First-principles data

- NiSi(010) (clean surface, Pnma indexing, b = shortest axis), surface Ni atom (bonded to 4 Si, and to Cl of the adsorbate; 0.2 Å above the adsorbate-free surface's top heavy atom; one of 2 alike) beside intact adsorbed GeCl4, surface coverage 0.89 nm⁻²: r2SCAN+rVV10 (remark: the thin slab distorts; the surface is metastable, as it has a lower form; partly dissociated, with a bond stretched by over 18%; at best metastable, as a reacted form is lower) shortest Ni–Si bond 2.26 Å, maximum Ni–Si bond length 2.36 Å, interatomic distance of the Ni-Cl bond (substrate to adsorbate) 2.30 Å